Relaxed structures from a DFT study of interstitial Cl at the 90° Shockley partial in Si (Fd-3m)

They can include metastable forms and reference structures, such as a clean host or a free molecule. Learned potentials proposed many of the starting structures, and made any amorphous part.

The defect in the dipole's cell (ClSi576, charge -1), relaxed in r2SCAN:
577
Lattice="18.8433 -18.9121 -0.0004 21.0148 18.9121 -0.0003 0 0 15.3992" pbc="T T T"
Si 16.601 -15.342 0.036
Si 16.485 -12.984 0.016
Si 23.097 -12.992 0.04
Si 18.695 -12.199 0.023
Si 25.266 -12.152 0.042
Si 11.937 -9.855 0.014
Si 25.234 -9.819 0.003
Si 7.477 -6.67 0.039
Si 9.704 -5.797 0.037
Si 31.816 -2.91 0.04
Si 35.82 0.417 0.022
Si 35.415 2.765 0.021
Si 30.765 3.382 0.015
Si 30.74 5.792 0.019
Si 26.251 6.625 0.017
Si 32.97 6.661 0.02
Si 26.269 9.018 0.022
Si 28.501 9.841 0.023
Si 21.762 12.201 0.017
Si 17.356 12.998 0.003
Si 23.978 12.985 0.034
Si 17.267 15.347 0.021
Si 19.446 16.154 0.039
Si 21.027 -16.156 0.071
Si 9.691 -3.38 0.06
Si 5.077 -2.756 0.087
Si 38.041 -0.393 0.057
Si 2.506 0.398 0.133
Si 8.654 2.903 0.128
Si 4.356 3.567 0.087
Si 23.884 15.347 0.061
Si 4.756 -0.397 0.229
Si 31.426 -0.622 0.304
Si 9.092 0.624 0.525
Si 11.35 0.634 1.433
Si 29.343 -0.57 1.56
Si 15.705 -0.396 1.712
Si 13.133 -3.476 1.827
Si 15.427 -2.743 1.833
Si 22.258 -0.404 1.783
Si 17.954 0.398 1.79
Si 24.484 0.377 1.754
Si 18.271 2.745 1.837
Si 11.776 2.916 1.792
Si 13.988 3.606 1.816
Si 13.143 -12.988 1.942
Si 15.36 -12.194 1.938
Si 15.31 -9.828 1.916
Si 21.959 -9.838 1.925
Si 28.528 -9.775 1.888
Si 17.536 -9.053 1.913
Si 10.823 -9.031 1.943
Si 24.156 -9.024 1.923
Si 17.548 -6.694 1.881
Si 24.174 -6.678 1.898
Si 30.738 -6.738 1.898
Si 10.825 -6.628 1.95
Si 32.933 -5.964 1.933
Si 13.079 -5.857 1.876
Si 19.775 -5.912 1.883
Si 26.382 -5.88 1.889
Si 19.857 -3.555 1.852
Si 26.446 -3.531 1.869
Si 22.084 -2.761 1.856
Si 28.678 -2.816 1.861
Si 25.006 2.694 1.908
Si 32.07 2.709 1.924
Si 27.378 3.356 1.947
Si 20.511 3.545 1.861
Si 34.269 3.56 1.943
Si 27.382 5.773 1.94
Si 14.054 5.946 1.856
Si 20.633 5.904 1.884
Si 29.626 6.616 1.946
Si 16.261 6.712 1.869
Si 22.872 6.685 1.903
Si 9.694 6.817 1.874
Si 22.905 9.049 1.921
Si 29.618 9.02 1.945
Si 16.285 9.056 1.894
Si 11.906 9.85 1.89
Si 25.14 9.826 1.937
Si 18.484 9.853 1.908
Si 18.451 12.206 1.929
Si 20.651 12.996 1.944
Si 17.727 -16.141 1.974
Si 19.919 -15.348 1.989
Si 19.807 -12.991 1.956
Si 22.003 -12.193 1.959
Si 6.322 -5.897 1.969
Si 32.888 -3.634 1.968
Si 6.249 -3.523 2.002
Si 35.034 -2.765 1.952
Si 8.466 -2.654 2.02
Si 34.872 -0.395 1.97
Si 32.693 0.399 1.957
Si 39.078 0.413 2.004
Si 5.452 2.769 2.024
Si 7.576 3.67 2.039
Si 7.519 6.003 1.974
Si 25.114 12.2 1.957
Si 20.555 15.353 1.967
Si 22.751 16.145 1.99
Si 1.455 -0.402 2.053
Si 5.817 0.42 2.184
Si 8.091 -0.314 2.38
Si 12.354 -0.304 3.429
Cl 27.068 0.003 3.628
Si 14.638 0.409 3.61
Si 12.013 -2.649 3.744
Si 19.026 -0.402 3.722
Si 14.989 2.753 3.733
Si 10.776 3.767 3.741
Si 18.635 -9.855 3.846
Si 20.843 -9.075 3.846
Si 14.196 -9.026 3.84
Si 27.437 -9.009 3.814
Si 14.202 -6.654 3.807
Si 20.841 -6.73 3.817
Si 27.446 -6.679 3.814
Si 23.045 -5.957 3.819
Si 29.658 -5.951 3.818
Si 16.45 -5.897 3.803
Si 23.08 -3.63 3.797
Si 29.661 -3.623 3.821
Si 16.532 -3.537 3.765
Si 25.281 -2.902 3.801
Si 18.786 -2.755 3.777
Si 25.077 -0.602 3.77
Si 21.268 0.403 3.75
Si 29.638 0.383 3.833
Si 28.742 2.647 3.836
Si 21.6 2.749 3.783
Si 17.21 3.544 3.762
Si 23.873 3.522 3.799
Si 17.323 5.902 3.793
Si 23.984 5.886 3.821
Si 10.785 6.073 3.785
Si 26.249 6.633 3.835
Si 19.541 6.697 3.809
Si 13.001 6.757 3.785
Si 13.003 9.08 3.807
Si 19.575 9.056 3.832
Si 15.206 9.841 3.825
Si 21.793 9.842 3.846
Si 15.18 12.172 3.849
Si 21.029 -16.151 3.926
Si 16.595 -15.345 3.898
Si 16.48 -12.988 3.874
Si 23.101 -12.984 3.892
Si 18.689 -12.209 3.877
Si 25.271 -12.14 3.892
Si 11.967 -9.814 3.866
Si 25.242 -9.802 3.854
Si 7.477 -6.669 3.888
Si 9.704 -5.797 3.888
Si 9.691 -3.38 3.911
Si 5.076 -2.755 3.938
Si 31.814 -2.775 3.864
Si 31.812 -0.392 3.921
Si 38.046 -0.386 3.941
Si 35.826 0.424 3.934
Si 35.406 2.77 3.894
Si 30.937 3.51 3.872
Si 4.358 3.573 3.939
Si 30.823 5.88 3.866
Si 33.03 6.721 3.872
Si 26.268 9.023 3.855
Si 28.501 9.843 3.871
Si 21.762 12.203 3.869
Si 17.357 13.001 3.858
Si 23.978 12.986 3.883
Si 23.883 15.348 3.914
Si 17.274 15.353 3.883
Si 19.451 16.159 3.898
Si 2.51 0.403 3.997
Si 8.652 2.903 3.977
Si 4.758 -0.396 4.084
Si 9.089 0.623 4.374
Si 11.349 0.634 5.283
Si 15.708 -0.396 5.559
Si 17.959 0.397 5.638
Si 11.776 2.916 5.64
Si 28.527 -9.777 5.732
Si 17.546 -6.696 5.737
Si 30.736 -6.744 5.738
Si 13.079 -5.858 5.728
Si 19.773 -5.913 5.74
Si 26.374 -5.889 5.738
Si 19.855 -3.556 5.715
Si 13.134 -3.477 5.679
Si 26.43 -3.541 5.742
Si 22.081 -2.763 5.728
Si 15.429 -2.743 5.684
Si 22.249 -0.405 5.721
Si 18.274 2.744 5.685
Si 24.999 2.706 5.695
Si 27.364 3.379 5.697
Si 20.514 3.544 5.706
Si 13.988 3.605 5.664
Si 27.375 5.788 5.734
Si 14.055 5.945 5.703
Si 20.634 5.903 5.73
Si 16.261 6.712 5.722
Si 22.873 6.684 5.743
Si 9.694 6.816 5.72
Si 11.906 9.845 5.728
Si 17.723 -16.143 5.836
Si 19.916 -15.35 5.845
Si 13.137 -12.996 5.806
Si 19.805 -12.994 5.81
Si 15.355 -12.198 5.799
Si 22 -12.196 5.812
Si 15.308 -9.832 5.771
Si 21.956 -9.842 5.777
Si 17.534 -9.056 5.768
Si 10.823 -9.032 5.795
Si 24.152 -9.028 5.777
Si 24.166 -6.683 5.75
Si 10.825 -6.628 5.802
Si 32.924 -5.95 5.76
Si 6.323 -5.898 5.819
Si 32.87 -3.616 5.775
Si 28.658 -2.83 5.772
Si 35.021 -2.759 5.81
Si 24.466 0.39 5.767
Si 32.057 2.7 5.833
Si 34.258 3.551 5.831
Si 7.518 6.002 5.823
Si 29.624 6.617 5.78
Si 22.906 9.048 5.767
Si 29.618 9.021 5.794
Si 16.284 9.057 5.75
Si 25.141 9.825 5.778
Si 18.484 9.854 5.759
Si 18.449 12.208 5.784
Si 25.114 12.2 5.804
Si 20.65 12.997 5.797
Si 20.553 15.353 5.826
Si 22.749 16.145 5.844
Si 6.25 -3.524 5.853
Si 8.466 -2.654 5.871
Si 1.451 -0.403 5.916
Si 34.817 -0.394 5.876
Si 32.612 0.378 5.939
Si 39.072 0.411 5.887
Si 5.451 2.769 5.875
Si 7.575 3.669 5.888
Si 5.817 0.419 6.039
Si 29.257 -0.569 6.058
Si 8.091 -0.314 6.231
Si 12.36 -0.304 7.278
Si 14.646 0.409 7.461
Si 16.522 -3.547 7.62
Si 18.774 -2.76 7.636
Si 12.015 -2.648 7.594
Si 31.249 -0.607 7.588
Si 18.994 -0.405 7.589
Si 25.638 -0.408 7.629
Si 21.219 0.408 7.635
Si 21.603 2.749 7.626
Si 14.991 2.753 7.582
Si 17.214 3.542 7.612
Si 23.888 3.522 7.629
Si 10.777 3.769 7.59
Si 17.326 5.899 7.642
Si 10.786 6.075 7.632
Si 13.003 6.757 7.63
Si 13.004 9.079 7.65
Si 16.479 -12.991 7.729
Si 23.094 -12.995 7.743
Si 18.69 -12.204 7.731
Si 25.263 -12.157 7.743
Si 11.933 -9.862 7.718
Si 18.644 -9.846 7.698
Si 25.228 -9.825 7.705
Si 14.169 -9.057 7.692
Si 20.856 -9.053 7.698
Si 27.421 -9.042 7.662
Si 7.478 -6.67 7.738
Si 14.187 -6.676 7.659
Si 20.873 -6.697 7.668
Si 27.414 -6.723 7.662
Si 29.633 -6.048 7.674
Si 16.437 -5.91 7.656
Si 23.085 -5.895 7.672
Si 9.704 -5.797 7.738
Si 29.627 -3.749 7.686
Si 23.168 -3.542 7.652
Si 31.768 -2.886 7.695
Si 25.384 -2.753 7.665
Si 27.889 0.325 7.7
Si 28.383 2.648 7.696
Si 30.736 3.366 7.718
Si 30.727 5.78 7.713
Si 23.984 5.887 7.661
Si 26.249 6.633 7.662
Si 19.544 6.696 7.657
Si 32.96 6.651 7.724
Si 26.268 9.022 7.693
Si 19.577 9.055 7.681
Si 21.795 9.839 7.694
Si 28.502 9.841 7.719
Si 15.198 9.862 7.672
Si 15.164 12.201 7.697
Si 21.763 12.2 7.719
Si 17.349 13.006 7.71
Si 23.979 12.984 7.732
Si 17.255 15.356 7.741
Si 21.025 -16.158 7.779
Si 16.59 -15.349 7.759
Si 9.692 -3.38 7.761
Si 5.077 -2.756 7.79
Si 38.007 -0.394 7.813
Si 35.77 0.404 7.835
Si 35.403 2.756 7.762
Si 8.653 2.904 7.825
Si 4.354 3.565 7.79
Si 23.884 15.346 7.765
Si 19.436 16.156 7.753
Si 4.756 -0.398 7.939
Si 2.504 0.396 7.858
Si 9.094 0.625 8.221
Si 11.351 0.637 9.129
Si 15.704 -0.395 9.419
Si 13.132 -3.479 9.53
Si 15.425 -2.744 9.537
Si 22.326 -0.39 9.536
Si 17.953 0.398 9.506
Si 24.565 0.404 9.541
Si 18.278 2.745 9.536
Si 11.777 2.919 9.49
Si 13.99 3.608 9.513
Si 13.092 -13.049 9.65
Si 15.319 -12.228 9.644
Si 15.292 -9.855 9.619
Si 21.949 -9.85 9.627
Si 28.524 -9.788 9.582
Si 17.523 -9.066 9.617
Si 10.815 -9.038 9.645
Si 24.141 -9.042 9.625
Si 30.737 -6.786 9.59
Si 17.547 -6.702 9.585
Si 24.152 -6.701 9.6
Si 13.076 -5.861 9.579
Si 19.777 -5.91 9.588
Si 26.352 -5.927 9.588
Si 32.904 -5.94 9.621
Si 19.87 -3.55 9.562
Si 26.419 -3.593 9.581
Si 32.84 -3.598 9.646
Si 28.614 -2.851 9.585
Si 22.101 -2.744 9.572
Si 28.973 -0.542 9.577
Si 31.927 2.625 9.648
Si 24.954 2.742 9.577
Si 20.522 3.545 9.556
Si 27.257 3.49 9.6
Si 14.055 5.947 9.551
Si 20.636 5.903 9.58
Si 27.336 5.859 9.614
Si 29.603 6.608 9.639
Si 16.262 6.715 9.567
Si 22.876 6.682 9.592
Si 9.693 6.808 9.57
Si 22.907 9.046 9.615
Si 29.614 9.015 9.645
Si 16.282 9.061 9.592
Si 11.91 9.814 9.583
Si 25.142 9.822 9.624
Si 18.484 9.854 9.608
Si 18.446 12.208 9.632
Si 20.649 12.993 9.646
Si 17.722 -16.15 9.687
Si 19.914 -15.355 9.696
Si 19.801 -13 9.66
Si 21.995 -12.203 9.662
Si 10.823 -6.633 9.652
Si 6.324 -5.899 9.667
Si 6.252 -3.525 9.702
Si 8.468 -2.654 9.719
Si 34.984 -2.736 9.653
Si 34.538 -0.396 9.677
Si 32.13 0.237 9.681
Si 39.049 0.401 9.744
Si 5.455 2.765 9.724
Si 34.167 3.484 9.662
Si 7.577 3.666 9.738
Si 7.517 5.997 9.673
Si 25.116 12.196 9.65
Si 20.548 15.35 9.673
Si 22.747 16.139 9.695
Si 1.438 -0.41 9.774
Si 5.828 0.418 9.885
Si 8.1 -0.314 10.079
Si 12.348 -0.302 11.126
Si 14.628 0.414 11.308
Si 12.01 -2.648 11.443
Si 19.039 -0.403 11.433
Si 27.819 0.315 11.391
Si 14.991 2.757 11.432
Si 10.777 3.767 11.441
Si 18.639 -9.851 11.545
Si 14.166 -9.061 11.539
Si 20.851 -9.056 11.546
Si 27.422 -9.049 11.513
Si 14.189 -6.679 11.507
Si 20.872 -6.699 11.517
Si 27.414 -6.733 11.509
Si 29.633 -6.06 11.506
Si 16.441 -5.91 11.504
Si 23.082 -5.896 11.52
Si 29.622 -3.763 11.487
Si 16.529 -3.546 11.467
Si 23.173 -3.542 11.5
Si 18.787 -2.756 11.481
Si 25.388 -2.754 11.496
Si 25.59 -0.4 11.473
Si 21.29 0.404 11.47
Si 28.351 2.636 11.519
Si 21.597 2.754 11.488
Si 17.216 3.547 11.461
Si 23.861 3.539 11.507
Si 17.325 5.905 11.491
Si 23.973 5.9 11.525
Si 10.785 6.073 11.484
Si 13.004 6.749 11.485
Si 19.546 6.696 11.508
Si 26.228 6.671 11.541
Si 13.005 9.068 11.508
Si 19.578 9.053 11.53
Si 21.798 9.834 11.545
Si 15.2 9.851 11.518
Si 15.163 12.186 11.536
Si 21.034 -16.158 11.624
Si 16.563 -15.362 11.595
Si 16.464 -13.002 11.571
Si 23.097 -12.995 11.591
Si 18.678 -12.211 11.576
Si 25.265 -12.157 11.592
Si 11.929 -9.87 11.565
Si 25.228 -9.826 11.553
Si 7.476 -6.67 11.588
Si 9.703 -5.798 11.587
Si 9.69 -3.381 11.61
Si 31.74 -2.86 11.584
Si 5.079 -2.759 11.637
Si 37.922 -0.401 11.635
Si 35.635 0.378 11.617
Si 35.364 2.741 11.587
Si 30.711 3.339 11.569
Si 4.36 3.566 11.638
Si 30.716 5.762 11.569
Si 32.949 6.639 11.57
Si 26.258 9.046 11.558
Si 28.499 9.842 11.571
Si 21.765 12.195 11.567
Si 17.342 13.009 11.554
Si 23.983 12.975 11.583
Si 23.887 15.338 11.612
Si 17.244 15.363 11.572
Si 19.426 16.156 11.594
Si 2.526 0.398 11.691
Si 8.653 2.902 11.676
Si 31.178 -0.584 11.761
Si 4.769 -0.4 11.782
Si 9.092 0.623 12.075
Si 11.349 0.637 12.984
Si 29.009 -0.59 13.137
Si 15.697 -0.395 13.253
Si 17.944 0.4 13.327
Si 11.777 2.918 13.341
Si 28.524 -9.786 13.436
Si 30.735 -6.774 13.437
Si 17.55 -6.698 13.434
Si 24.161 -6.693 13.446
Si 13.075 -5.861 13.425
Si 19.781 -5.907 13.438
Si 26.365 -5.92 13.433
Si 26.427 -3.583 13.418
Si 13.131 -3.479 13.375
Si 19.875 -3.548 13.41
Si 28.644 -2.889 13.4
Si 15.423 -2.744 13.38
Si 22.107 -2.742 13.42
Si 22.349 -0.39 13.406
Si 24.602 0.399 13.425
Si 18.275 2.746 13.387
Si 24.962 2.74 13.436
Si 20.519 3.547 13.415
Si 27.265 3.481 13.446
Si 13.989 3.607 13.366
Si 14.055 5.947 13.408
Si 20.634 5.905 13.435
Si 16.261 6.716 13.419
Si 9.694 6.81 13.423
Si 16.282 9.061 13.443
Si 11.908 9.822 13.434
Si 17.725 -16.148 13.516
Si 19.916 -15.352 13.535
Si 13.103 -13.031 13.495
Si 19.804 -12.997 13.503
Si 15.329 -12.218 13.491
Si 21.998 -12.199 13.508
Si 15.297 -9.847 13.467
Si 21.953 -9.846 13.474
Si 17.527 -9.061 13.465
Si 10.816 -9.038 13.492
Si 24.146 -9.036 13.473
Si 10.823 -6.633 13.499
Si 32.917 -5.966 13.466
Si 6.323 -5.899 13.519
Si 32.86 -3.636 13.484
Si 34.998 -2.759 13.507
Si 39.063 0.405 13.528
Si 31.966 2.643 13.505
Si 34.193 3.509 13.505
Si 27.34 5.852 13.464
Si 7.518 5.997 13.523
Si 29.604 6.612 13.489
Si 22.875 6.682 13.458
Si 22.907 9.046 13.474
Si 29.614 9.017 13.494
Si 25.142 9.821 13.495
Si 18.484 9.853 13.455
Si 18.447 12.207 13.473
Si 25.116 12.196 13.511
Si 20.649 12.993 13.49
Si 20.55 15.349 13.511
Si 22.749 16.139 13.535
Si 6.251 -3.525 13.552
Si 8.467 -2.655 13.569
Si 1.447 -0.409 13.587
Si 34.618 -0.411 13.588
Si 32.303 0.279 13.647
Si 5.455 2.766 13.574
Si 7.578 3.666 13.589
Si 5.825 0.418 13.736
Si 8.096 -0.315 13.931
Si 12.355 -0.304 14.977
Si 28.083 0.304 15.194
Si 14.641 0.41 15.158
Si 29.652 -3.718 15.348
Si 16.521 -3.546 15.312
Si 23.184 -3.534 15.344
Si 18.773 -2.759 15.322
Si 25.407 -2.743 15.336
Si 12.013 -2.648 15.292
Si 18.989 -0.403 15.261
Si 25.746 -0.406 15.307
Si 21.213 0.41 15.277
Si 28.425 2.648 15.342
Si 21.602 2.749 15.344
Si 14.989 2.753 15.283
Si 17.211 3.544 15.311
Si 10.778 3.768 15.292
Si 17.324 5.902 15.341
Si 10.785 6.075 15.337
Si 13.002 6.76 15.338
Si 18.649 -9.841 15.393
Si 14.173 -9.052 15.387
Si 20.861 -9.048 15.394
Si 27.427 -9.033 15.366
Si 14.188 -6.673 15.354
Si 20.881 -6.692 15.366
Si 27.425 -6.711 15.363
Si 29.643 -6.025 15.356
Si 16.438 -5.908 15.35
Si 23.095 -5.888 15.368
Si 23.889 3.518 15.379
Si 23.984 5.884 15.386
Si 19.542 6.697 15.359
Si 13.002 9.083 15.363
Si 19.575 9.056 15.38
Si 21.794 9.841 15.397
Si 15.202 9.853 15.373
Si 15.172 12.188 15.394
